Relaxed structures from a DFT study of these cases:
- trimethylgallium adsorbed on a full inhibitor layer of butanethiol (bound by BuSH → C4H9S* + ½ H2; 5.6 per nm²) on bare TiN(100)
- the reaction [C4H9S]* + GaMe3 → Me* + [C4H9S]GaMe2 (GaMe3 = trimethylgallium) at a full inhibitor layer of butanethiol (bound by BuSH → C4H9S* + ½ H2; 5.6 per nm²) on bare TiN(100)
- the reaction GaMe3 → GaMe2* + Me* (GaMe3 = trimethylgallium) at a full inhibitor layer of butanethiol (bound by BuSH → C4H9S* + ½ H2; 5.6 per nm²) on bare TiN(100)
- trimethylgallium adsorbed on a full inhibitor layer of butanethiol (bound by BuSH → C4H9S* + ½ H2; 5.6 per nm²), less one molecule per cell, on bare TiN(100)
- the reaction GaMe3 → GaMe2* + Me* (GaMe3 = trimethylgallium) at a full inhibitor layer of butanethiol (bound by BuSH → C4H9S* + ½ H2; 5.6 per nm²), less one molecule per cell, on bare TiN(100)
- the reaction [C4H9S]* + GaMe3 → Me* + [C4H9S]GaMe2 (GaMe3 = trimethylgallium) at a full inhibitor layer of butanethiol (bound by BuSH → C4H9S* + ½ H2; 5.6 per nm²), less one molecule per cell, on bare TiN(100)

They can include metastable forms and reference structures, such as a clean host or a free molecule. Learned potentials proposed many of the starting structures, and made any amorphous part.

A slab (C39GaH90N80S9Ti80), relaxed in r2SCAN+rVV10 with the first 80 atoms held:
299
Lattice="13.3585 0 0 0 13.3585 0 0 0 30" pbc="T T F"
N 0 0 6
N 6.679 0 6
Ti 4.676 0.668 6
Ti 11.355 0.668 6
N 2.672 1.336 6
N 9.351 1.336 6
Ti 0.668 2.004 6
Ti 7.347 2.004 6
N 5.343 2.672 6
N 12.023 2.672 6
Ti 3.34 3.34 6
Ti 10.019 3.34 6
N 1.336 4.008 6
N 8.015 4.008 6
Ti 6.011 4.676 6
Ti 12.691 4.676 6
N 4.008 5.343 6
N 10.687 5.343 6
Ti 2.004 6.011 6
Ti 8.683 6.011 6
N 0 6.679 6
N 6.679 6.679 6
Ti 4.676 7.347 6
Ti 11.355 7.347 6
N 2.672 8.015 6
N 9.351 8.015 6
Ti 0.668 8.683 6
Ti 7.347 8.683 6
N 5.343 9.351 6
N 12.023 9.351 6
Ti 3.34 10.019 6
Ti 10.019 10.019 6
N 1.336 10.687 6
N 8.015 10.687 6
Ti 6.011 11.355 6
Ti 12.691 11.355 6
N 4.008 12.023 6
N 10.687 12.023 6
Ti 2.004 12.691 6
Ti 8.683 12.691 6
Ti 0 0 8.112
Ti 6.679 0 8.112
N 4.676 0.668 8.112
N 11.355 0.668 8.112
Ti 2.672 1.336 8.112
Ti 9.351 1.336 8.112
N 0.668 2.004 8.112
N 7.347 2.004 8.112
Ti 5.343 2.672 8.112
Ti 12.023 2.672 8.112
N 3.34 3.34 8.112
N 10.019 3.34 8.112
Ti 1.336 4.008 8.112
Ti 8.015 4.008 8.112
N 6.011 4.676 8.112
N 12.691 4.676 8.112
Ti 4.008 5.343 8.112
Ti 10.687 5.343 8.112
N 2.004 6.011 8.112
N 8.683 6.011 8.112
Ti 0 6.679 8.112
Ti 6.679 6.679 8.112
N 4.676 7.347 8.112
N 11.355 7.347 8.112
Ti 2.672 8.015 8.112
Ti 9.351 8.015 8.112
N 0.668 8.683 8.112
N 7.347 8.683 8.112
Ti 5.343 9.351 8.112
Ti 12.023 9.351 8.112
N 3.34 10.019 8.112
N 10.019 10.019 8.112
Ti 1.336 10.687 8.112
Ti 8.015 10.687 8.112
N 6.011 11.355 8.112
N 12.691 11.355 8.112
Ti 4.008 12.023 8.112
Ti 10.687 12.023 8.112
N 2.004 12.691 8.112
N 8.683 12.691 8.112
Ti 4.657 0.653 10.228
Ti 11.373 0.662 10.222
Ti 7.354 1.991 10.21
N 12.024 2.674 10.249
Ti 3.315 3.316 10.239
Ti 10.006 3.32 10.234
N 1.335 4.006 10.245
Ti 6.007 4.675 10.222
Ti 12.705 4.681 10.221
Ti 1.989 6.021 10.218
Ti 8.685 6.018 10.214
Ti 11.339 7.347 10.22
Ti 4.679 7.361 10.218
Ti 0.684 8.692 10.223
Ti 7.328 8.67 10.234
Ti 3.325 10.014 10.23
Ti 10.031 10.028 10.219
Ti 6.031 11.363 10.221
Ti 12.692 11.358 10.239
Ti 2.016 12.714 10.233
Ti 8.675 12.682 10.226
N 6.678 0 10.257
N 2.668 1.338 10.253
N 9.355 1.321 10.274
Ti 0.668 1.997 10.328
N 5.34 2.665 10.252
N 8.009 4.01 10.257
N 4 5.342 10.26
N 10.685 5.334 10.254
N 6.677 6.668 10.263
N 13.347 6.693 10.255
N 2.675 8.014 10.258
N 9.341 8.024 10.258
N 12.028 9.345 10.263
N 5.336 9.359 10.272
N 1.334 10.698 10.272
N 8.02 10.672 10.267
N 4.013 12.008 10.274
N 10.687 12.026 10.26
N 0.01 13.356 10.297
N 6.081 11.379 12.245
N 4.683 0.637 12.291
N 11.394 0.692 12.256
N 7.373 2.026 12.258
Ti 5.349 2.659 12.264
Ti 11.943 2.693 12.315
N 9.952 3.314 12.308
Ti 1.362 4.044 12.298
N 5.947 4.645 12.267
N 12.72 4.721 12.264
Ti 10.694 5.322 12.301
Ti 4.003 5.373 12.288
N 1.96 6.019 12.268
N 8.729 6.039 12.261
Ti 13.334 6.719 12.348
N 4.719 7.348 12.273
N 11.272 7.314 12.256
N 7.269 8.641 12.279
N 0.722 8.713 12.274
N 3.282 9.99 12.291
N 10.074 10.042 12.257
N 12.63 11.32 12.301
N 2.061 12.709 12.271
N 8.643 12.652 12.285
Ti 6.681 0.012 12.444
Ti 9.336 1.285 12.353
N 3.353 3.35 12.353
Ti 8.02 4.023 12.366
Ti 6.692 6.631 12.364
Ti 2.688 7.998 12.417
Ti 9.334 8.026 12.359
Ti 12.025 9.336 12.361
Ti 5.333 9.361 12.383
Ti 1.337 10.69 12.401
Ti 8.037 10.663 12.363
Ti 4.041 11.995 12.368
Ti 10.687 12.034 12.397
Ti 0.016 13.29 12.406
Ti 2.71 1.329 12.515
N 0.652 2.01 12.617
H 1.776 5.106 14.316
S 7.565 5.308 14.545
S 12.826 8.037 14.479
S 8.912 9.361 14.491
S 4.998 10.826 14.506
C 3.165 1.237 14.623
Ga 0.408 2.697 14.624
S 11.645 3.924 14.589
S 3.52 7.175 14.641
S 0.974 11.928 14.588
S 10.498 13.204 14.576
S 6.836 1.045 14.67
H 3.332 0.176 14.833
H 4.116 1.759 14.777
H 5.377 4.38 14.781
C 1.679 4.191 14.904
H 2.679 3.808 15.098
H 10.666 7.102 15.075
H 6.718 8.536 15.096
H 2.866 10.053 15.292
H 12.255 10.94 15.35
H 2.471 1.594 15.38
H 9.535 3.096 15.365
C 6.237 4.465 15.458
H 8.554 12.138 15.519
H 1.363 6.719 15.631
C 11.61 7.281 15.604
C 7.671 8.665 15.622
H 6.591 3.452 15.654
C 10.533 3.157 15.81
H 1.239 4.535 15.846
C 3.844 10.199 15.758
C 13.243 11.09 15.797
H 5.121 13.206 15.84
H 12.016 6.306 15.886
H 8.019 7.668 15.903
C 9.548 12.386 15.899
H 12.54 0.949 15.951
H 10.877 2.141 15.986
C 2.271 7.21 15.975
H 4.221 9.215 16.044
H 0.315 10.097 15.95
C 6.074 0.279 16.135
H 2.003 8.261 16.117
H 10.052 11.44 16.117
C 0.045 1.574 16.159
H 0.886 0.941 16.421
H 5.501 6.173 16.542
H 10.933 9.09 16.531
H 6.712 12.816 16.473
H 6.995 10.473 16.561
C 5.802 5.141 16.746
H 3.227 12.031 16.709
C 11.395 8.146 16.836
H 8.875 0.793 16.908
H 5.241 2.117 16.856
H 9.959 4.905 16.909
C 7.5 9.545 16.85
H 13.172 2.247 16.991
C 3.732 11.095 16.979
H 12.544 12.739 16.977
C 10.523 3.984 17.087
H 4.896 4.62 17.081
C 13.148 11.844 17.116
C 9.469 13.261 17.14
C 5.876 1.309 17.236
H 2.99 5.56 17.151
H 8.487 9.829 17.231
H 11.548 4.287 17.334
C 2.72 6.61 17.293
H 12.37 8.392 17.267
H 4.733 11.365 17.331
H 10.474 0.26 17.396
H 0.785 12.191 17.412
H 6.839 1.769 17.493
H 9.566 7.201 17.466
H 7.684 5.716 17.62
H 5.747 8.525 17.569
H 3.624 7.114 17.654
H 1.974 10.126 17.744
C 6.818 5.095 17.876
C 10.54 7.461 17.896
H 8.94 2.86 18.01
H 7.198 4.072 17.974
H 0.721 6.201 17.976
C 6.725 8.839 17.954
H 11.556 10.668 17.95
C 2.971 10.4 18.104
H 7.9 12.127 18.087
H 4.265 0.293 18.223
H 11.011 6.514 18.174
H 7.257 7.918 18.216
C 9.937 3.227 18.271
C 1.62 6.712 18.346
H 3.476 9.458 18.347
C 12.536 11.041 18.256
C 8.881 12.535 18.346
C 5.233 0.728 18.489
H 10.545 2.336 18.458
H 1.339 7.764 18.475
H 13.146 10.154 18.466
H 9.511 11.67 18.585
H 9.851 9.253 18.92
H 5.846 13.262 18.872
H 6.013 10.618 18.976
H 5.762 6.528 19.123
C 10.341 8.303 19.15
H 2.359 12.204 19.144
H 4.396 2.587 19.213
C 6.212 5.536 19.203
C 6.545 9.69 19.203
H 11.781 12.764 19.326
H 8.109 0.926 19.371
H 9.259 4.969 19.369
C 2.852 11.252 19.36
C 9.866 4.075 19.532
H 5.423 4.846 19.512
C 12.388 11.876 19.52
C 8.749 0.065 19.576
C 5.041 1.78 19.571
H 2.308 5.065 19.577
H 11.299 8.535 19.622
H 7.513 9.963 19.632
C 2.042 6.12 19.684
H 10.862 4.405 19.839
H 3.837 11.481 19.773
H 9.721 0.448 19.897
H 5.996 2.229 19.861
H 9.723 7.78 19.883
H 0.001 12.216 19.886
H 6.956 5.569 20.001
H 5.976 9.161 19.971
H 2.918 6.64 20.08
H 2.273 10.745 20.134
H 11.905 11.313 20.322
H 9.428 3.518 20.363
H 1.246 6.191 20.427
H 8.313 12.877 20.415
H 4.583 1.36 20.469

A slab (C39GaH90N80S9Ti80), relaxed in r2SCAN+rVV10 with the first 80 atoms held:
299
Lattice="13.3585 0 0 0 13.3585 0 0 0 30" pbc="T T F"
N 0 0 6
N 6.679 0 6
Ti 4.676 0.668 6
Ti 11.355 0.668 6
N 2.672 1.336 6
N 9.351 1.336 6
Ti 0.668 2.004 6
Ti 7.347 2.004 6
N 5.343 2.672 6
N 12.023 2.672 6
Ti 3.34 3.34 6
Ti 10.019 3.34 6
N 1.336 4.008 6
N 8.015 4.008 6
Ti 6.011 4.676 6
Ti 12.691 4.676 6
N 4.008 5.343 6
N 10.687 5.343 6
Ti 2.004 6.011 6
Ti 8.683 6.011 6
N 0 6.679 6
N 6.679 6.679 6
Ti 4.676 7.347 6
Ti 11.355 7.347 6
N 2.672 8.015 6
N 9.351 8.015 6
Ti 0.668 8.683 6
Ti 7.347 8.683 6
N 5.343 9.351 6
N 12.023 9.351 6
Ti 3.34 10.019 6
Ti 10.019 10.019 6
N 1.336 10.687 6
N 8.015 10.687 6
Ti 6.011 11.355 6
Ti 12.691 11.355 6
N 4.008 12.023 6
N 10.687 12.023 6
Ti 2.004 12.691 6
Ti 8.683 12.691 6
Ti 0 0 8.112
Ti 6.679 0 8.112
N 4.676 0.668 8.112
N 11.355 0.668 8.112
Ti 2.672 1.336 8.112
Ti 9.351 1.336 8.112
N 0.668 2.004 8.112
N 7.347 2.004 8.112
Ti 5.343 2.672 8.112
Ti 12.023 2.672 8.112
N 3.34 3.34 8.112
N 10.019 3.34 8.112
Ti 1.336 4.008 8.112
Ti 8.015 4.008 8.112
N 6.011 4.676 8.112
N 12.691 4.676 8.112
Ti 4.008 5.343 8.112
Ti 10.687 5.343 8.112
N 2.004 6.011 8.112
N 8.683 6.011 8.112
Ti 0 6.679 8.112
Ti 6.679 6.679 8.112
N 4.676 7.347 8.112
N 11.355 7.347 8.112
Ti 2.672 8.015 8.112
Ti 9.351 8.015 8.112
N 0.668 8.683 8.112
N 7.347 8.683 8.112
Ti 5.343 9.351 8.112
Ti 12.023 9.351 8.112
N 3.34 10.019 8.112
N 10.019 10.019 8.112
Ti 1.336 10.687 8.112
Ti 8.015 10.687 8.112
N 6.011 11.355 8.112
N 12.691 11.355 8.112
Ti 4.008 12.023 8.112
Ti 10.687 12.023 8.112
N 2.004 12.691 8.112
N 8.683 12.691 8.112
Ti 4.655 0.658 10.228
Ti 11.375 0.668 10.22
Ti 7.355 1.997 10.209
Ti 3.318 3.317 10.243
Ti 10.005 3.319 10.236
N 1.335 4.007 10.249
Ti 6.004 4.67 10.229
Ti 12.706 4.682 10.224
Ti 1.99 6.019 10.226
Ti 8.685 6.018 10.216
Ti 11.341 7.348 10.223
Ti 4.679 7.36 10.22
Ti 0.683 8.689 10.221
Ti 7.327 8.67 10.235
Ti 3.324 10.012 10.231
Ti 10.028 10.025 10.216
Ti 6.028 11.358 10.218
Ti 12.688 11.358 10.238
Ti 2.016 12.716 10.23
Ti 8.673 12.685 10.226
N 6.676 0 10.257
N 2.668 1.34 10.251
N 9.355 1.322 10.276
Ti 0.671 1.998 10.317
N 5.341 2.665 10.262
N 12.024 2.677 10.252
N 8.009 4.012 10.26
N 3.999 5.341 10.266
N 10.686 5.334 10.256
N 6.676 6.667 10.265
N 13.348 6.693 10.26
N 2.675 8.013 10.259
N 9.341 8.023 10.258
N 12.027 9.347 10.262
N 5.335 9.357 10.272
N 1.332 10.698 10.272
N 8.018 10.672 10.265
N 4.012 12.008 10.271
N 10.684 12.029 10.258
N 0.01 13.356 10.29
N 11.402 0.697 12.241
N 7.38 2.029 12.243
N 10.072 10.046 12.25
N 6.074 11.376 12.245
N 4.674 0.636 12.283
Ti 5.356 2.652 12.29
Ti 11.945 2.693 12.322
N 9.954 3.316 12.317
Ti 1.356 4.039 12.301
N 5.949 4.643 12.278
N 12.722 4.721 12.268
Ti 10.701 5.324 12.301
Ti 4.003 5.369 12.298
N 1.957 6.015 12.281
N 8.731 6.04 12.259
N 4.72 7.348 12.273
N 11.278 7.316 12.268
N 7.27 8.642 12.284
N 0.721 8.714 12.269
N 3.282 9.989 12.294
N 12.62 11.321 12.299
N 8.625 12.649 12.28
N 2.068 12.705 12.258
Ti 6.678 0.005 12.415
Ti 9.329 1.293 12.377
N 3.352 3.347 12.362
Ti 8.019 4.03 12.372
Ti 6.692 6.635 12.368
Ti 13.335 6.728 12.357
Ti 2.69 7.999 12.415
Ti 9.334 8.027 12.36
Ti 12.017 9.337 12.358
Ti 5.33 9.365 12.387
Ti 1.328 10.688 12.381
Ti 8.034 10.66 12.361
Ti 4.035 11.993 12.364
Ti 10.685 12.044 12.372
Ti 0.027 13.293 12.411
Ti 2.709 1.33 12.509
N 0.647 2.007 12.625
H 1.773 5.014 14.339
S 7.571 5.353 14.549
S 12.837 8.114 14.502
S 8.931 9.384 14.486
S 5.003 10.838 14.522
S 0.903 12.022 14.537
S 10.373 13.354 14.495
C 3.117 1.192 14.618
S 6.74 1.161 14.621
S 11.66 3.93 14.606
S 3.52 7.176 14.638
Ga 0.388 2.631 14.677
H 3.392 0.147 14.784
H 3.996 1.809 14.829
H 5.387 4.427 14.81
C 1.67 4.117 14.957
H 10.697 7.148 15.114
H 6.744 8.574 15.138
H 2.669 3.734 15.156
H 12.402 10.636 15.244
H 2.36 1.423 15.363
H 9.529 3.133 15.354
H 2.887 10.098 15.416
H 8.403 12.305 15.418
C 6.243 4.54 15.487
H 1.361 6.683 15.601
C 11.637 7.351 15.64
C 7.708 8.702 15.644
H 6.601 3.536 15.715
C 12.938 11.49 15.665
H 12.239 12.323 15.714
C 10.519 3.199 15.818
C 3.895 10.213 15.825
C 9.403 12.533 15.797
H 5.057 13.312 15.846
H 1.238 4.5 15.888
H 12.062 6.385 15.928
H 8.057 7.705 15.925
H 10.852 2.186 16.022
C 2.248 7.209 15.95
H 9.899 11.577 15.984
C 6.006 0.411 16.109
H 12.456 0.901 16.061
H 1.946 8.254 16.058
H 4.265 9.215 16.073
C 13.348 1.5 16.225
H 6.67 12.967 16.44
H 0.817 0.843 16.483
H 5.499 6.276 16.523
H 10.909 9.145 16.559
H 7.046 10.514 16.584
H 5.149 2.237 16.846
C 5.798 5.249 16.754
H 8.763 0.913 16.881
H 9.933 4.967 16.88
C 11.397 8.215 16.869
C 7.573 9.596 16.867
H 3.289 11.999 16.865
C 9.36 0.014 17.064
H 13.162 2.196 17.05
C 10.489 4.047 17.081
H 4.887 4.738 17.089
H 0.506 10.153 17.071
C 3.881 11.097 17.064
C 0.114 11.176 17.056
C 5.817 1.447 17.207
H 2.981 5.61 17.188
H 8.57 9.899 17.203
H 10.374 0.36 17.296
H 11.511 4.347 17.343
C 2.689 6.659 17.292
H 12.362 8.488 17.311
H 4.897 11.438 17.287
H 0.958 11.836 17.287
H 6.776 1.931 17.429
H 9.584 7.229 17.475
H 7.667 5.844 17.638
H 3.576 7.194 17.649
H 5.868 8.558 17.664
C 6.799 5.227 17.898
C 10.548 7.505 17.919
H 11.521 10.758 17.862
H 8.878 2.951 17.987
H 7.18 4.208 18.023
H 0.695 6.214 17.972
C 6.853 8.895 18.01
H 2.346 9.943 18.043
C 12.401 11.35 18.128
H 7.811 12.244 18.053
H 12.076 12.397 18.127
H 11.035 6.564 18.193
H 4.259 0.418 18.266
C 9.877 3.305 18.262
C 1.572 6.773 18.325
H 7.409 7.988 18.267
C 3.327 10.362 18.283
C 8.818 12.611 18.27
H 1.254 7.82 18.4
H 9.433 11.718 18.431
C 5.237 0.858 18.486
H 10.469 2.406 18.46
H 3.974 9.507 18.507
H 5.872 0.035 18.836
H 9.856 9.294 18.94
H 6.164 10.685 19.027
H 5.715 6.68 19.099
C 6.177 5.696 19.208
C 10.322 8.333 19.175
H 4.431 2.71 19.266
H 9.222 5.067 19.343
C 6.704 9.763 19.252
H 2.576 12.118 19.31
H 8.189 0.988 19.413
C 8.795 0.088 19.542
C 9.797 4.156 19.521
H 5.395 5.003 19.531
H 13.26 9.936 19.532
C 12.883 10.964 19.518
C 3.216 11.255 19.511
C 5.097 1.904 19.584
H 2.303 5.217 19.647
C 1.997 6.265 19.696
H 11.266 8.541 19.683
H 7.681 10.044 19.653
H 9.803 0.406 19.823
H 6.065 2.354 19.824
H 0.338 11.613 19.846
H 4.194 11.637 19.812
H 10.795 4.455 19.855
H 9.669 7.813 19.881
H 6.915 5.763 20.011
H 6.156 9.242 20.041
H 2.847 6.838 20.075
H 9.321 3.613 20.341
H 12.08 11.034 20.255
H 1.189 6.343 20.425
H 2.791 10.714 20.36
H 8.378 12.882 20.379
H 4.69 1.475 20.502

A slab (C36H81N80S9Ti80), relaxed in r2SCAN+rVV10 with the first 80 atoms held:
286
Lattice="13.3585 0 0 0 13.3585 0 0 0 27.5" pbc="T T F"
N 0 0 6
N 6.679 0 6
Ti 4.676 0.668 6
Ti 11.355 0.668 6
N 2.672 1.336 6
N 9.351 1.336 6
Ti 0.668 2.004 6
Ti 7.347 2.004 6
N 5.343 2.672 6
N 12.023 2.672 6
Ti 3.34 3.34 6
Ti 10.019 3.34 6
N 1.336 4.008 6
N 8.015 4.008 6
Ti 6.011 4.676 6
Ti 12.691 4.676 6
N 4.008 5.343 6
N 10.687 5.343 6
Ti 2.004 6.011 6
Ti 8.683 6.011 6
N 0 6.679 6
N 6.679 6.679 6
Ti 4.676 7.347 6
Ti 11.355 7.347 6
N 2.672 8.015 6
N 9.351 8.015 6
Ti 0.668 8.683 6
Ti 7.347 8.683 6
N 5.343 9.351 6
N 12.023 9.351 6
Ti 3.34 10.019 6
Ti 10.019 10.019 6
N 1.336 10.687 6
N 8.015 10.687 6
Ti 6.011 11.355 6
Ti 12.691 11.355 6
N 4.008 12.023 6
N 10.687 12.023 6
Ti 2.004 12.691 6
Ti 8.683 12.691 6
Ti 0 0 8.112
Ti 6.679 0 8.112
N 4.676 0.668 8.112
N 11.355 0.668 8.112
Ti 2.672 1.336 8.112
Ti 9.351 1.336 8.112
N 0.668 2.004 8.112
N 7.347 2.004 8.112
Ti 5.343 2.672 8.112
Ti 12.023 2.672 8.112
N 3.34 3.34 8.112
N 10.019 3.34 8.112
Ti 1.336 4.008 8.112
Ti 8.015 4.008 8.112
N 6.011 4.676 8.112
N 12.691 4.676 8.112
Ti 4.008 5.343 8.112
Ti 10.687 5.343 8.112
N 2.004 6.011 8.112
N 8.683 6.011 8.112
Ti 0 6.679 8.112
Ti 6.679 6.679 8.112
N 4.676 7.347 8.112
N 11.355 7.347 8.112
Ti 2.672 8.015 8.112
Ti 9.351 8.015 8.112
N 0.668 8.683 8.112
N 7.347 8.683 8.112
Ti 5.343 9.351 8.112
Ti 12.023 9.351 8.112
N 3.34 10.019 8.112
N 10.019 10.019 8.112
Ti 1.336 10.687 8.112
Ti 8.015 10.687 8.112
N 6.011 11.355 8.112
N 12.691 11.355 8.112
Ti 4.008 12.023 8.112
Ti 10.687 12.023 8.112
N 2.004 12.691 8.112
N 8.683 12.691 8.112
Ti 4.686 0.654 10.21
Ti 11.373 0.677 10.229
N 2.668 1.338 10.236
Ti 0.632 1.996 10.224
Ti 7.359 2.025 10.243
Ti 3.355 3.353 10.244
N 1.336 4.001 10.247
Ti 6 4.666 10.23
Ti 12.688 4.674 10.219
N 10.681 5.341 10.24
Ti 1.988 6.019 10.219
Ti 8.67 6.018 10.213
Ti 4.689 7.339 10.236
Ti 11.343 7.364 10.218
Ti 0.677 8.693 10.223
Ti 7.33 8.677 10.233
Ti 3.329 10.001 10.231
Ti 10.024 10.03 10.22
Ti 6.024 11.354 10.223
Ti 12.676 11.354 10.239
Ti 2.013 12.672 10.21
Ti 8.677 12.697 10.246
N 6.683 0.012 10.27
N 9.358 1.329 10.281
N 5.345 2.666 10.263
N 12.023 2.677 10.256
Ti 10.038 3.311 10.25
N 8.022 4.012 10.279
N 3.998 5.348 10.268
N 6.677 6.669 10.272
N 13.346 6.687 10.257
N 2.676 8.003 10.271
N 9.34 8.027 10.259
N 5.336 9.353 10.268
N 12.026 9.35 10.268
N 1.329 10.689 10.264
N 8.018 10.682 10.269
N 4.014 12.005 10.257
N 10.682 12.035 10.274
N 0.009 13.347 10.276
N 4.614 0.615 12.226
N 11.432 0.683 12.249
Ti 2.683 1.335 12.223
Ti 1.317 4.012 12.249
Ti 10.685 5.343 12.224
N 8.732 6.05 12.244
N 2.071 12.706 12.24
Ti 6.653 0.041 12.35
N 7.413 2.031 12.323
N 5.947 4.643 12.297
N 12.684 4.716 12.316
N 1.921 5.988 12.268
N 11.28 7.332 12.267
N 4.727 7.374 12.28
N 0.721 8.712 12.263
N 7.28 8.653 12.293
N 3.274 9.982 12.289
N 10.074 10.053 12.254
N 12.624 11.327 12.301
N 6.064 11.383 12.259
N 8.607 12.659 12.287
Ti 9.385 1.323 12.392
N 0.695 1.989 12.351
Ti 5.351 2.68 12.374
N 3.333 3.338 12.416
N 10.029 3.342 12.408
Ti 8.024 4.022 12.396
Ti 3.992 5.343 12.384
Ti 6.696 6.646 12.374
Ti 13.337 6.703 12.363
Ti 2.681 7.976 12.36
Ti 9.332 8.049 12.366
Ti 12.036 9.324 12.361
Ti 5.336 9.369 12.381
Ti 1.33 10.712 12.379
Ti 8.024 10.671 12.367
Ti 4.026 11.975 12.352
Ti 10.674 12.046 12.389
Ti 0.026 13.326 12.387
Ti 12.07 2.672 12.492
S 10.171 0.075 14.525
S 7.669 5.404 14.543
S 3.58 6.591 14.534
S 12.947 7.982 14.513
S 8.964 9.423 14.517
S 4.928 10.755 14.53
S 0.941 12.1 14.516
S 5.833 1.561 14.551
H 3.43 1.707 14.584
S 12.497 2.754 14.831
H 7.831 0.004 15.047
H 3.984 0.075 15.036
H 1.412 5.62 14.98
H 10.758 7.091 15.029
H 2.761 9.878 15.143
H 12.117 11.262 15.127
C 4.167 1.144 15.181
H 10.133 2.765 15.228
H 10.766 4.408 15.231
H 5.537 4.529 15.236
H 6.796 8.601 15.198
H 8.618 11.825 15.405
C 8.717 12.906 15.491
C 10.958 3.388 15.584
C 2.34 5.734 15.555
C 11.703 7.19 15.579
C 6.488 4.714 15.746
C 7.753 8.766 15.706
C 3.711 10.024 15.67
C 13.066 11.403 15.657
H 2.723 4.73 15.769
H 12.065 6.185 15.814
H 4.084 9.033 15.941
H 0.068 10.411 15.941
H 8.122 7.789 16.025
H 6.88 3.745 16.061
H 1.971 2.316 16.405
C 3.962 1.531 16.64
H 5.856 6.578 16.607
H 1.653 7.474 16.599
H 11.055 8.968 16.584
H 7.1 10.625 16.554
H 3.054 11.837 16.621
H 12.408 13.23 16.581
H 2.022 0.602 16.702
H 4.401 2.517 16.825
C 2.075 6.493 16.846
C 6.285 5.628 16.943
C 11.497 8.002 16.85
C 7.583 9.704 16.893
C 3.513 10.885 16.909
C 12.871 12.283 16.883
H 9.393 0.914 17.023
C 2.48 1.55 17.002
C 8.832 13.334 16.954
H 6.963 1.007 17.141
C 11.006 3.362 17.102
H 4.502 0.823 17.279
H 9.351 4.721 17.284
H 0.174 5.595 17.292
H 12.474 8.216 17.299
H 8.572 9.988 17.277
H 4.491 11.122 17.345
H 0.489 12.532 17.312
H 11.283 2.355 17.438
H 8.9 3.038 17.397
H 7.257 5.86 17.396
H 3.029 6.681 17.353
H 9.65 7.054 17.417
H 6.843 12.645 17.424
H 11.795 4.032 17.463
H 4.401 4.782 17.543
H 1.673 9.944 17.515
H 11.074 11.274 17.501
H 9.416 12.591 17.506
C 7.472 0.163 17.619
H 5.765 8.832 17.64
C 9.663 3.761 17.708
C 1.139 5.745 17.787
C 10.621 7.286 17.87
C 12.027 11.589 17.945
H 1.538 4.741 17.975
C 5.377 4.997 17.994
C 6.763 9.082 18.018
C 2.647 10.191 17.956
H 11.078 6.321 18.117
H 3.107 9.234 18.227
H 5.792 4.028 18.297
H 7.22 8.132 18.316
H 12.53 10.667 18.26
C 2.242 1.804 18.482
H 1.175 1.849 18.71
H 2.693 2.75 18.796
H 11.261 0.037 18.87
H 4.77 6.852 18.944
H 0.55 7.485 18.943
H 9.951 9.061 18.924
H 6.18 10.947 18.97
H 1.97 11.992 18.959
C 7.59 0.399 19.117
H 2.685 1.013 19.093
C 0.941 6.477 19.108
C 10.42 8.098 19.142
C 9.707 3.847 19.227
C 5.192 5.882 19.219
C 6.645 9.993 19.231
C 2.45 11.041 19.204
C 11.777 12.476 19.157
H 8.195 1.286 19.324
H 6.613 0.548 19.581
H 8.728 4.097 19.644
H 10.415 4.613 19.555
H 1.889 6.579 19.642
H 11.377 8.302 19.63
H 7.631 10.215 19.648
H 12.721 12.762 19.629
H 8.07 12.909 19.611
H 10.025 2.898 19.665
H 6.148 6.073 19.713
H 3.411 11.269 19.675
H 0.243 5.95 19.761
H 4.524 5.422 19.95
H 9.785 7.571 19.858
H 1.827 10.534 19.943
H 11.167 11.971 19.91
H 6.045 9.533 20.02
